compound; space group; method; result
rhombohedral PbCd2NpO6; R3; r2SCAN; "in-plane electron effective mass m*_ab 5.1 mₑ; electron effective mass along [001] 11 mₑ"
NaAgZnF4; Imma; r2SCAN; "m_e*[010] 0.52 mₑ; electron effective mass along [001] 0.55 mₑ; electron effective mass m_e* along the a direction 0.60 mₑ"
monoclinic Li4PbTiO6; C2; r2SCAN; "m_e*[010] 0.68 mₑ; m_e* (5° from [100]) 0.74 mₑ; electron effective mass along a direction 5° from the reciprocal axis c* 15 mₑ"
monoclinic MgHF3; P2_1/m; r2SCAN+rVV10; "electron effective mass along a direction 5° from the reciprocal axis c* 0.53 mₑ; m_e*[010] 0.56 mₑ; m_e* (5° from [100]) 0.60 mₑ"
monoclinic RbMgAsS3; P2_1/m; r2SCAN+rVV10; "m_e*[010] 0.16 mₑ; m_e* (3° from [100]) 2.9 mₑ; electron effective mass along a direction 3° from the reciprocal axis c* 38 mₑ"
monoclinic RuOsP4; P2/m; r2SCAN; "conduction-band effective mass 11° off the bc-plane normal 0.45 mₑ; m_e*[010] 1.1 mₑ; electron m* at 11° relative to the c axis 1.5 mₑ"
monoclinic Na3TmSc2Se6; C2/m; r2SCAN; "m_e*[010] 0.57 mₑ; m_e* (4° from [100]) 0.62 mₑ; electron effective mass along a direction 4° from the reciprocal axis c* 1.1 mₑ"
monoclinic C12H8CoN4; C2/c; r2SCAN+rVV10; "electron effective mass along [001] 10 mₑ; m_e*[010] 22 mₑ"
orthorhombic TlFe2S2; Cmcm; r2SCAN; "electron effective mass along [001] 1.4 mₑ; electron effective mass m_e* along the a direction 2.2 mₑ; m_e*[010] 5.8 mₑ"
triclinic RbY(SeO3)Cl2; P-1; r2SCAN; "electron effective mass m_e* (3° off the b-axis) 3.6 mₑ; m_e* (4° from [100]) 4.5 mₑ"
monoclinic C6I2F4; P2_1/c; r2SCAN+rVV10; "conduction-band effective mass along the [10−1] axis 0.56 mₑ; m_e*[010] 2.2 mₑ; electron effective mass along an axis tilted 6 degrees from [101] 2.5 mₑ"
trigonal Ca9O2F14; P-3; r2SCAN; "in-plane electron effective mass m*_ab 0.62 mₑ; electron effective mass along [001] 0.64 mₑ"
orthorhombic Cs2GeTe4; Pnma; r2SCAN+rVV10; "m_e*[010] 0.44 mₑ; electron effective mass m_e* along the a direction 0.47 mₑ; electron effective mass along [001] 0.96 mₑ"
C7H8N2O2; Cc; r2SCAN+rVV10; "conduction-band effective mass 10° off the bc-plane normal 1.3 mₑ; electron m* at 10° relative to the c axis 20 mₑ"
triclinic TlHSeO3; P-1; r2SCAN; "electron effective mass along an axis tilted 3 degrees from [011] 0.52 mₑ; conduction-band effective mass 11° off the bc-plane normal 0.78 mₑ; electron effective mass along an axis tilted 15 degrees from [01−1] 0.93 mₑ"
monoclinic K3Ca2USe6; C2/m; r2SCAN+rVV10; "m_e*[010] 3.6 mₑ; electron effective mass m_e* along the a direction 8.3 mₑ; electron effective mass perpendicular to the ab plane 20 mₑ"